r2SCAN gives Co substituting for Nb in Nb3Rh in Pm-3n (1 in 24) a lattice constant a of 5.122 Å, a mean distance from the doped site to its 14 nearest neighbours of 2.940 Å and a change in volume per atom of -1.531 %.
r2SCAN gives rhombohedral ScInO₃ in R3̄ a lattice constant a of 5.476 Å and a lattice constant c of 15.19 Å.
r2SCAN predicts that a zinc substitutional on aluminum (Zn_Al) (site 3 of 4) in rhombohedral CdAl₄As₄S in R3m (1-in-16 replacement) has a lattice constant a of 4.019 Å, a lattice constant c of 49.89 Å, a mean distance from the doped site to its 4 nearest neighbours of 2.470 Å and a change in volume per atom of -0.047 %.
r2SCAN predicts that orthorhombic Cd₂OSe in Pnma has a lattice constant a of 6.099 Å, a lattice constant b of 3.807 Å and a lattice constant c of 14.00 Å.